Calculated properties

formation of Ni(TMEDA)Cl* and AlH2Cl* from Ni(TMEDA)Cl2* and AlH2* over Al/Ni-terminated NiAl(110), tmeda: tetramethylethylenediamine by rev-vdW-DF2 (remark: this method puts whole depositions too far uphill) -> surface reaction energy ΔE, each adsorbate in its own cell -1.45 eV